DFT results

Task: estimate the RPBE//rev-vdW-DF2 result for the reaction BHF2* → BF2* + H* on Mo(111) (remark: no saddle was found on the path).
Answer: E_a along the proposed path (from the adsorbed reactant) 0.15 eV and highest energy on the proposed pathway, relative to the vapour-phase reactant -0.45 eV

Task: estimate the RPBE//rev-vdW-DF2 result for the loss of one F atom from adsorbed ZnF₂ to the Ru(0001) surface, leaving ZnF* and F* (remark: no saddle was found on the path; the top lies below the separated reactants or products).
Answer: E_a along the proposed path (from the adsorbed reactant) -0.03 eV and highest energy on the proposed pathway, relative to the vapour-phase reactant -0.97 eV

Q: What does r2SCAN+rVV10//rev-vdW-DF2 give for the reaction AlH3(N(CH3)3)* → AlH3* + N(CH3)3* on Al-terminated RuAl(100) precovered with 1.9 tmm per nm² (1.07 nm² cell, tmm: trimethylenemethane) (remark: the same calculation in rev-vdW-DF2 missed its lab check on clean surfaces' barriers; no saddle was found on the path)?
A: The E_a along the proposed path (from the adsorbed reactant) is 1.08 eV, the highest energy on the proposed pathway, relative to the vapour-phase reactant is -1.28 eV and the gas-referenced peak energy of the proposed pathway relative to that on the bare surface is 0.16 eV.